Computed values

Formula	System	Method	Remark	Result
interstitial O at the metastable form of the coincidence interface of Al-terminated θ-CuAl2(001) with N-terminated WC-type TaN(0001)	interfacial solute density of one atom per 1.08 nm², 3:15 surface cells in coincidence at 15°, TaN side strained by 0.1% and -3.7%	DFT-r2SCAN	this method missed its lab check; an idealized interface, with no sites tried inside the TaN; the clean interface may be only metastable; a lower structure may exist; the fracture surfaces are metastable; the host has moments that may be an artifact; the conductor would break within itself first	Rice-Wang change in the work of separation per solute atom (negative if embrittling) (solute on the TaN fracture surface) 1.42 eV; change in the work of separation per area (solute on the TaN fracture surface) 0.21 J/m²
P at the coincidence-site interface joining Mo(001) to TiN(001)	interfacial solute density of one atom per 0.79 nm², 8:9 surface cells in coincidence at 45°, TiN side strained by -0.7% and -0.7%	DFT-PBEsol	the same calculation in r2SCAN missed its lab check; an idealized interface, with no sites tried inside the TiN	Rice-Wang change in the work of separation per solute atom (negative if embrittling) (solute on the TiN fracture surface) 2.64 eV
interstitial O at the coincidence interface of Si-terminated NiSi2(111) with Si-terminated 3C-SiC(111)	one solute atom per 1.13 nm², matched at 9:13 surface cells, rotated by 13.9°, SiC strained by 2.9% and 2.9%	RPBE	the same calculation in r2SCAN missed its lab check; an idealized interface, with no sites tried inside the SiC; the conductor would break within itself first; includes a transfer of charge that parted faces wouldn't have	Rice-Wang change in the work of separation per solute atom (negative if embrittling) (solute on the SiC fracture surface) -0.59 eV
Sn substituting for Cu at the (211) twin boundary in θ-CuAl2	one solute atom per 0.74 nm²	DFT-PBEsol	not checked against measurements; a lower, rearranged form isn't counted	Rice-Wang change in the work of separation per solute atom (negative if embrittling) (solute at its most stable site on either fracture surface) -2.07 eV
interstitial boron at the (210)[001] Σ5 symmetric tilt grain boundary of L1₂ Al3Sc	Γ = 1/1.12 atoms/nm²	DFT-PBEsol	not checked against measurements	Rice-Wang change in the work of separation per solute atom (negative if embrittling) (solute at its most stable site on either fracture surface) 0.06 eV
Al at the Cu(111)/C-terminated 3C-SiC(-1-1-1) coincidence interface	interfacial solute density of one atom per 0.72 nm², 13:9 surface cells in coincidence at 13.9°, SiC side strained by -1.4% and -1.4%	DFT-r2SCAN	this method missed its lab check; an idealized interface, with no sites tried inside the SiC	Rice-Wang change in the work of separation per solute atom (negative if embrittling) (solute on the Cu fracture surface) 0.12 eV; change in the work of separation per area (solute on the Cu fracture surface) 0.03 J/m²
Te solute atom at the [001] symmetric tilt Σ5 (310) grain boundary in face-centred cubic Ag	Γ = 1/1.07 atoms/nm²	DFT-PBEsol	only its sign in r2SCAN was checked against measurements	Rice-Wang change in the work of separation per solute atom (negative if embrittling) (solute at its most stable site on either fracture surface) -1.05 eV
interfacial O at coincident Ir(111)/Ti(0001)	areal solute density 1/1.02 nm⁻², commensurate 16:13 surface cells, θ = 13.9°, ε(Ti) = 2.7%, 2.7%	RPBE	the same calculation in r2SCAN missed its lab check; an idealized interface, with no sites tried inside the Ti; the interface's composition is only metastable; a lower structure may exist; a lower, rearranged form isn't counted; the conductor would break within itself first	Rice-Wang change in the work of separation per solute atom (negative if embrittling) (solute on the Ir fracture surface) 2.58 eV
C substituted for Si at the Σ3 (112)[1-10] STGB in cubic fluorite-type CoSi2	Γ = 1/1.04 atoms/nm²	DFT-PBEsol	not checked against measurements; the fracture surfaces are metastable	Rice-Wang change in the work of separation per solute atom (negative if embrittling) (solute left where the cleavage finds it) -0.46 eV
Th impurity at the Σ9 (114)[1-10] symmetric tilt grain boundary in face-centered cubic Ir	Γ = 1/1.25 atoms/nm²	DFT-PBEsol	only its sign in r2SCAN was checked against measurements; the parted cell's thin grains changed as it relaxed	Rice-Wang change in the work of separation per solute atom (negative if embrittling) (solute at its most stable site on either fracture surface) -1.53 eV
H (interstitial) at the Al3Sc/TiN coincidence interface ((111)∥(111), N-terminated TiN)	interfacial solute density of one atom per 0.87 nm², 1:4 surface cells in coincidence at 0°, TiN side strained by -3.4% and -3.4%	DFT-PBEsol	the same calculation in r2SCAN missed its lab check; an idealized interface, with no sites tried inside the TiN; the conductor would break within itself first	Rice-Wang change in the work of separation per solute atom (negative if embrittling) (solute on the Al3Sc fracture surface) -0.36 eV
hcp Ru (10-12)[1-210] symmetric tilt grain boundary containing Ti	Γ = 1/0.69 atoms/nm²	RPBE	only its sign in r2SCAN was checked against measurements	Rice-Wang change in the work of separation per solute atom (negative if embrittling) (solute at its most stable site on either fracture surface) -0.06 eV
Ni at the coincidence interface of Cu(111) with bcc Ta(110)	one solute atom per 0.78 nm², matched at 14:10 surface cells, rotated by 10.2°, Ta strained by 3.1% and -2.7%	RPBE	the same calculation in r2SCAN missed its lab check; an idealized interface, with no sites tried inside the Ta; the conductor would break within itself first	Rice-Wang change in the work of separation per solute atom (negative if embrittling) (solute on the Ta fracture surface) -0.17 eV
interfacial Mn in the Mo(110)/Si3N4(0001) coincidence interface (beta polymorph of Si3N4)	interfacial solute density of one atom per 1.05 nm², 15:2 surface cells in coincidence at 19.5°, Si3N4 side strained by 3.6% and 1.5%	RPBE	the same calculation in r2SCAN missed its lab check; an idealized interface, with no sites tried inside the Si3N4; the fracture surfaces are metastable	Rice-Wang change in the work of separation per solute atom (negative if embrittling) (solute on the Mo fracture surface) 0.16 eV
interfacial Th in the Ir(111)/Si3N4(0001) coincidence interface (beta polymorph of Si3N4)	interfacial solute density of one atom per 1.60 nm², 25:3 surface cells in coincidence at 30°, Si3N4 side strained by 3.2% and 3.2%	RPBE	the same calculation in r2SCAN missed its lab check; an idealized interface, with no sites tried inside the Si3N4	Rice-Wang change in the work of separation per solute atom (negative if embrittling) (solute on the Ir fracture surface) 1.05 eV
interstitial C at the coincidence interface of NiAl(110) with Ta-terminated WC-type TaN(0001)	one solute atom per 1.51 nm², matched at 13:20 surface cells, rotated by 16.1°, TaN strained by 1.5% and -0.6%	DFT-PBEsol	the same calculation in r2SCAN missed its lab check; an idealized interface, with no sites tried inside the TaN; a lower, rearranged form isn't counted; the conductor would break within itself first	Rice-Wang change in the work of separation per solute atom (negative if embrittling) (solute on the NiAl fracture surface) 1.04 eV
Sc at the coincidence interface of Al(111) with Ti-terminated TiN(111)	one solute atom per 0.90 nm², matched at 13:12 surface cells, rotated by 16.1°, TiN strained by -1.7% and -1.7%	DFT-PBEsol	the same calculation in r2SCAN missed its lab check; an idealized interface, with no sites tried inside the TiN; the fracture surfaces are metastable; the conductor would break within itself first	Rice-Wang change in the work of separation per solute atom (negative if embrittling) (solute on the TiN fracture surface) 1.40 eV
Ag at the Σ7 symmetric tilt grain boundary of bcc Mo with boundary plane (321) and tilt axis [-111]	Γ = 1/0.93 atoms/nm²	RPBE	only its sign in r2SCAN was checked against measurements	Rice-Wang change in the work of separation per solute atom (negative if embrittling) (solute at its most stable site on either fracture surface) -1.54 eV
W at the Σ3 (111)[1-10] symmetric tilt grain boundary in fcc Rh	one solute atom per 0.75 nm²	DFT-PBEsol	only its sign in r2SCAN was checked against measurements	Rice-Wang change in the work of separation per solute atom (negative if embrittling) (solute at its most stable site on either fracture surface) -0.29 eV
interfacial B at coincident Cu(111)/Ru(0001)	areal solute density 1/0.72 nm⁻², commensurate 13:12 surface cells, θ = 16.1°, ε(Ru) = -2.7%, -2.7%	RPBE	the same calculation in r2SCAN missed its lab check; an idealized interface, with no sites tried inside the Ru; the conductor would break within itself first	Rice-Wang change in the work of separation per solute atom (negative if embrittling) (solute on the Ru fracture surface) 0.30 eV
N impurity at the fcc-Cu Σ13(320)[001] STGB	Γ = 1/0.69 atoms/nm²	RPBE	only its sign in r2SCAN was checked against measurements	Rice-Wang change in the work of separation per solute atom (negative if embrittling) (solute at its most stable site on either fracture surface) -0.50 eV
interfacial O at coincident Cu(111)/Ti(0001)	areal solute density 1/0.66 nm⁻², commensurate 4:3 surface cells, θ = 30°, ε(Ti) = -0.6%, -0.6%	RPBE	the same calculation in r2SCAN missed its lab check; an idealized interface, with no sites tried inside the Ti; the conductor would break within itself first	Rice-Wang change in the work of separation per solute atom (negative if embrittling) (solute on the Cu fracture surface) 2.71 eV
interstitial H at the Σ3 (112)[1-10] symmetric tilt grain boundary in CsCl-type IrAl	one solute atom per 0.88 nm²	DFT-r2SCAN	not checked against measurements	Rice-Wang change in the work of separation per solute atom (negative if embrittling) (solute at its most stable site on either fracture surface) -1.38 eV; change in the work of separation per area (solute at its most stable site on either fracture surface) -0.25 J/m²; free-surface segregation energy from an interstitial site in bulk IrAl (negative if bound) (solute at its most stable site on either fracture surface) -2.43 eV
substitution of Si by C at the coincidence interface formed by the Si-terminated (111) surface of CoSi2 and the N-terminated (0001) surface of WC-type TaN	interfacial solute density of one atom per 0.86 nm², 7:12 surface cells in coincidence at 10.9°, TaN side strained by -2.2% and -2.2%	RPBE	the same calculation in r2SCAN missed its lab check; an idealized interface, with no sites tried inside the TaN; a lower structure may exist; the clean interface may be only metastable; the conductor would break within itself first; the fracture surfaces are metastable	Rice-Wang change in the work of separation per solute atom (negative if embrittling) (solute on the CoSi2 fracture surface) 0.23 eV
interfacial Ni in the Rh(111)/Si3N4(0001) coincidence interface (beta polymorph of Si3N4)	interfacial solute density of one atom per 1.56 nm², 25:3 surface cells in coincidence at 30°, Si3N4 side strained by 2% and 2%	RPBE	the same calculation in r2SCAN missed its lab check; an idealized interface, with no sites tried inside the Si3N4; includes a transfer of charge that parted faces wouldn't have	Rice-Wang change in the work of separation per solute atom (negative if embrittling) (solute on the Si3N4 fracture surface) 0.89 eV
Co at the Cu(111)/N-terminated wurtzite AlN(000-1) coincidence interface	interfacial solute density of one atom per 0.72 nm², 13:9 surface cells in coincidence at 13.9°, AlN side strained by -2.2% and -2.2%	RPBE	the same calculation in r2SCAN missed its lab check; an idealized interface, with no sites tried inside the AlN; the fracture surfaces are metastable; the conductor would break within itself first	Rice-Wang change in the work of separation per solute atom (negative if embrittling) (solute on the Cu fracture surface) 0.09 eV
Cl substituting for Al at the Σ3 (112)[1-10] symmetric tilt grain boundary in CsCl-type RuAl	one solute atom per 0.87 nm²	DFT-PBEsol	not checked against measurements	Rice-Wang change in the work of separation per solute atom (negative if embrittling) (solute at its most stable site on either fracture surface) -2.99 eV
Mg substituting for Ni at the Σ3 (112)[1-10] symmetric tilt grain boundary in NiAl with the CsCl structure	Γ = 1/0.80 atoms/nm²	RPBE	not checked against measurements	Rice-Wang change in the work of separation per solute atom (negative if embrittling) (solute at its most stable site on either fracture surface) -1.53 eV
Cu in place of Al at the RuAl(110) / TiN(111) (Ti-terminated) coincidence interface	interfacial solute density of one atom per 1.64 nm², 13:21 surface cells in coincidence at 11.3°, TiN side strained by 1.7% and -1.2%	DFT-r2SCAN	this method missed its lab check; an idealized interface, with no sites tried inside the TiN; the conductor would break within itself first	Rice-Wang change in the work of separation per solute atom (negative if embrittling) (solute on the RuAl fracture surface) 0.17 eV; change in the work of separation per area (solute on the RuAl fracture surface) 0.02 J/m²
interstitial C at the coincidence interface of Al3Sc(111) with Si-terminated 3C-SiC(111)	interfacial solute density of one atom per 1.16 nm², 4:13 surface cells in coincidence at 13.9°, SiC side strained by 4.1% and 4.1%	DFT-PBEsol	the same calculation in r2SCAN missed its lab check; an idealized interface, with no sites tried inside the SiC; the conductor would break within itself first	Rice-Wang change in the work of separation per solute atom (negative if embrittling) (solute on the Al3Sc fracture surface) -0.16 eV
S substituting for Si at the coincidence interface of tetragonal MoSi2(110) with Ru(0001)	areal solute density 1/1.24 nm⁻², commensurate 7:19 surface cells, θ = 4.2°, ε(Ru) = 1.6%, 1.3%	DFT-PBEsol	the same calculation in r2SCAN missed its lab check; an idealized interface, with no sites tried inside the Ru; the conductor would break within itself first	Rice-Wang change in the work of separation per solute atom (negative if embrittling) (solute on the Ru fracture surface) -1.47 eV
Si substituting for Cu at the coincidence interface of Al-terminated θ-CuAl2(001) with two sheets of graphene	one solute atom per 1.08 nm², matched at 3:20 surface cells, rotated by 15°, graphene strained by 3.5% and -0.4%	RPBE+D4	the same calculation in r2SCAN missed its lab check; an idealized interface, with no sites tried inside the graphene	Rice-Wang change in the work of separation per solute atom (negative if embrittling) (solute on the CuAl2 fracture surface) -0.03 eV